| formula | case | functional | remark | result |
|---|---|---|---|---|
| hexagonal (wurtzite) ZnO(101̄0), starting from the bare surface, with 2 Cl in place of O at 1.5 per nm² | recoil ejection of ZnCl from the surface, single trajectory, E_recoil = 6.541 eV, ZnCl with its bridging ligands kicked collectively along the outward normal, 2 Zn–O + 1 Zn–Cl + 2 Cl–Zn bonds to the surface, Zn depth 2.85 Å below the top atom, cell area 1.34 nm², 0 K | r2SCAN molecular dynamics | - | increase in potential energy at t = 165.17 fs 4.35 eV; increase in potential energy at t = 207.17 fs 4.63 eV; increase in potential energy at t = 264.17 fs 4.52 eV |
| initially bare Si(100), with buckled dimers (p(2×2)), after adding 13.5 F per nm² | one impact of a neutral 35 eV Ar atom, incident along the normal, on a line that passes 0.72 Å from F 1.0 Å above the top and 1.81 Å from Si 0.2 Å below the top, slab at 0 K, depths below the host's highest atom, negative above it | r2SCAN molecular dynamics | one trajectory, not a mean | increase in potential energy at t = 299.3 fs 18.87 eV; increase in potential energy at t = 466.9 fs 14.33 eV |
| amorphous HfO₂ with 2 Cl substituted for each O at 7.5 per nm², from the bare surface | recoil ejection of HfCl4 from the surface, HfCl₄ incl. shared ligands, outward surface-normal recoil of 5.693 eV (one trajectory), 2 Hf-Cl, 1 Cl-Hf surface bonds, Hf 1.39 Å below the top atom, 1.19 nm² cell, 0 K | r2SCAN molecular dynamics | a learned potential made the glass | increase in potential energy at t = 29.04 fs 0.58 eV; increase in potential energy at t = 59.04 fs 0.84 eV; increase in potential energy at t = 95.04 fs 1.07 eV; increase in potential energy at t = 131.04 fs 1.68 eV; increase in potential energy at t = 167.04 fs 1.59 eV; increase in potential energy at t = 206.04 fs 1.82 eV |
| Si₃N₄(0001) (β phase, OH coverage: 6.0 nm⁻², NH coverage: 6.0 nm⁻²) | one impact of a neutral 50 eV Ar atom, along the surface normal, aiming point 0.1 Å from the uppermost Si atom, trajectory missing O 1.2 Å above the top by 0.96 Å and H 1.1 Å above the top by 1.84 Å, 0 K slab, depth d > 0 below the host's highest atom, d < 0 above it | r2SCAN molecular dynamics | one trajectory, not a mean | increase in potential energy at t = 39.1 fs 25.59 eV; increase in potential energy at t = 73.5 fs 27.51 eV; increase in potential energy at t = 89.3 fs 23.52 eV; increase in potential energy at t = 104.4 fs 21.40 eV; increase in potential energy at t = 134.1 fs 18.83 eV; increase in potential energy at t = 174.9 fs 18.19 eV |
| bare α-quartz SiO₂(0001) with surface bonds closed into ≡Si–O–Si≡ bridges | one impact of a neutral 25 eV Ar atom, target at 0 K, bombarded at normal incidence, line of incidence 1.66 Å from O in the surface plane and 1.59 Å from O 0.2 Å beneath it, depth zero at the highest host atom, negative on the vacuum side | r2SCAN molecular dynamics | one trajectory, not a mean | increase in potential energy at t = 35.6 fs 7.42 eV; increase in potential energy at t = 44.5 fs 8.87 eV; increase in potential energy at t = 91 fs 13.92 eV; increase in potential energy at t = 222.3 fs 10.70 eV; increase in potential energy at t = 348.3 fs 7.21 eV; increase in potential energy at t = 516.3 fs 5.49 eV |
| initially clean Mo(100) with 10.1 S atoms added per nm² | recoil ejection of Mo from the surface, out-of-plane outward kick to Mo, recoil energy 11.1 eV, surface bonds 9 Mo-Mo and 4 Mo-S, 1.56 Å below the highest atom, 0.79 nm² cell, T 0 K, one MD run | r2SCAN molecular dynamics | - | increase in potential energy at t = 12.8 fs 1.65 eV; increase in potential energy at t = 23.74 fs 3.33 eV; increase in potential energy at t = 38.67 fs 4.10 eV; increase in potential energy at t = 52.04 fs 5.14 eV; increase in potential energy at t = 69.43 fs 6.04 eV; increase in potential energy at t = 88.99 fs 6.78 eV |
| initially clean Al(100) with 3.1 Cl atoms added per nm² | recoil ejection of AlCl from the surface, kick along the outward normal to the group fragment of 1 Al and 1 Cl as a whole with ligands that it shared with its neighbours, which has 6 Al-Al and 1 Cl-Al bonds to the surface and whose Al lies 3.98 Å below the highest atom, 1.27 nm² cell at 0 K, one trajectory after a recoil of 4.351 eV | r2SCAN molecular dynamics | - | increase in potential energy at t = 159.24 fs 3.21 eV; increase in potential energy at t = 202.1 fs 2.80 eV; increase in potential energy at t = 252.74 fs 3.03 eV; increase in potential energy at t = 307.28 fs 3.13 eV; increase in potential energy at t = 357.93 fs 2.85 eV |